Calculated properties

Crystal, Symmetry, Case, Method, Remark, Substitution energy E_sub [eV]
monoclinic Zn9Zr2Y, C2/m, "hafnium substituting for zirconium (HfZr), 1 out of 6", PET-OMat-S (machine-learned potential), -, 0.26
Sn2Ge3STe4, Cm, "Bi substituting for Ge (6-fold site), 1 in 9", DFT-HSE06, -, 0.44
zinc-blende CdS, F-43m, "tellurium substituting for cadmium (TeCd), 1 out of 16", PBEsol+D3, doubtful: it includes the strain energy of another functional's geometry, 2.91
hexagonal Nb5Si3, P6_3/mcm, "rhenium substituting for silicon (ReSi), 1 out of 12", N12, doubtful: it includes the strain energy of another functional's geometry, 2.56
monoclinic Zr3Fe2Si4, C2/m, "hafnium substituting for zirconium (HfZr) (13-fold site), 1 out of 9", SOGGA, -, 0.06
monoclinic ordered In0.5Ga0.5N, Cm, "oxygen substituting for nitrogen (ON) (site 8 of 8), 1 out of 16", AM05, doubtful: it includes the strain energy of another functional's geometry, -1.45
Gd2O3, Ia-3, "P substituting for O, 1 in 24", DFT-r2SCAN, -, 6.87
L11 PtCu, R-3m, "Al substituting for Cu, 1 in 16", DFT-r2SCAN, -, -1.77
MgB4, Pnma, "Fe substituting for B (6-fold site), 1 in 32", AM05, doubtful: it includes the strain energy of another functional's geometry, 2.60
Ni6AuIn4Bi, P-6m2, "Cd substituting for In (site 2 of 3), 1 in 12", r2SCAN+SOC, doubtful: it includes the strain energy of another functional's geometry, 0.65
tetragonal Pd5YTe, P4/mmm, "lanthanum substituting for yttrium (LaY), 1 out of 4", DFT (LDA), doubtful: it includes the strain energy of another functional's geometry, 0.71
ZnTe, -, "zirconium substituting for zinc (ZrZn), 1 out of 16", PET-OMat-S (machine-learned potential), -, 1.20
rhombohedral Sc3BSn, R-3m, "lead substituting for tin (PbSn), 1 out of 7", DFT-HSE06, doubtful: it includes the strain energy of another functional's geometry, 0.34
orthorhombic ordered Sn0.5Ge0.5O2, Cmmm, "sulfur substituting for oxygen (SO) (next to 2 Ge and 1 Sn), 1 out of 16", DFT-PBEsol, -, 3.71
ramsdellite TiO2, Pnma, "Mg substituting for Ti, 1 in 8", DFT-r2SCAN, -, 6.20
trigonal SnMo3S7Te, P3m1, "scandium substituting for molybdenum (ScMo) (site 1 of 3), 1 out of 9", N12, doubtful: it includes the strain energy of another functional's geometry, -0.29
stishovite (SiO2), P42/mnm, "As substituting for Si, 1 in 8", DFT-HSE06, doubtful: it includes the strain energy of another functional's geometry, 7.59
trigonal ordered InP0.5Sb0.5, P3m1, "germanium substituting for phosphorus (GeP), 1 out of 9", PET-OMAD-S (machine-learned potential), -, 0.70
CsCaI3, Cmcm, "Se substituting for I (5-fold site), 1 in 18", DFT-PBEsol, -, 2.20
monoclinic Co8RhTa3, P2/m, "niobium substituting for tantalum (NbTa) (next to 10 Co and 2 Rh), 1 out of 6", r2SCAN+SOC, doubtful: it includes the strain energy of another functional's geometry, 0.32
rhombohedral ZnAu2PtSc4, R-3m, "nickel substituting for platinum (NiPt), 1 out of 4", DFT-HSE06, doubtful: it includes the strain energy of another functional's geometry, 2.02
tetragonal ordered Ga0.8Al0.2As, I-4, "lead substituting for aluminum (PbAl), 1 out of 4", DFT-PBEsol, doubtful, 1.77
alpha-V2Zn3O8, -, "tin substituting for vanadium (Sn(V)), 1 out of 4", DFT-r2SCAN, -, 5.81
triclinic Pt5S2Se6Te2, P1, "bismuth substituting for tellurium (BiTe) (site 1 of 2), 1 out of 4", rev-vdW-DF2, doubtful: it includes the strain energy of another functional's geometry, 0.41
hexagonal AuSrSi, P-6m2, "lithium substituting for gold (LiAu), 1 out of 8", DFT (LDA), doubtful: it includes the strain energy of another functional's geometry, 1.35
CoAsS, Pmn21, "Cl substituting for S, 1 in 8", r2SCAN+rVV10, doubtful: it includes the strain energy of another functional's geometry, 1.13
tetragonal MnN, I4/mmm, "phosphorus substituting for nitrogen (PN), 1 out of 16", DFT-r2SCAN, -, 2.49
ZrS3, P21/m, "Al substituting for S (site 2 of 3), 1 in 36", r2SCAN+D3(BJ), -, 1.12
tetragonal Al2La3O7, I4/mmm, "lead substituting for aluminum (PbAl), 1 out of 8", DFT-HSE06, -, 7.30
rock-salt TaC, Fm-3m, "Cr substituting for Ta, 1 in 16", PET-OMat-S (machine-learned potential), -, 1.85
monoclinic Mo3Ti2Si4, P2_1/c, "germanium substituting for silicon (GeSi) (next to 4 Mo, 1 Si and 4 Ti), 1 out of 16", DFT-PBEsol, -, 0.55
La3Sn4Bi, I4/mcm, "Sb substituting for Bi, 1 in 4", DFT-PBEsol, -, -0.51